Calculated properties

* MgVSi2O6 in C2/c, interstitial He: r²SCAN (remark: in a cell of 20 atoms) He binding energy (one added atom) -0.87 eV, ΔV on adding one He atom 4.4 Å³
* Hf7As4 in C2/m, monoclinic, He_i center: r²SCAN He binding energy (one added atom) -1.81 eV, ΔV on adding one He atom 4.6 Å³, net cell magnetic moment change ΔM for one added He atom -1.1 Bohr magnetons